Computed values

CuSc3O6 (R-3)
functional: r2SCAN
total magnetic moment per atom: 0.00 Bohr magnetons per atom

Cr2GaN (P63/mmc)
functional: r2SCAN
average volume per atom: 11.6 Å³ per atom

(11-20)-oriented BaSiF6 surface (R-3m)
functional: r²SCAN+rVV10
surface energy γ: 0.45 J m-2

Y3O4I (P4/mmm)
functional: r2SCAN
average volume per atom: 18.0 Å³ per atom